Computed values

| Crystal | System | Functional | Remark | Harmonic wavenumber [cm-1] | Harmonic wavenumber with D in place of H [cm-1] |
|---|---|---|---|---|---|
| otherwise H-saturated Si(110) surface | band of the umbrella of SiH3 bonded to Si (one mode per cell) at the reacting site after the step SiH4(g) → SiH3* + H* (at two bonded surface atoms (bare Si and bare Si)), lateral cell size 1.3 nm² | r²SCAN+rVV10 | the product may have lower forms | 865 | 641 |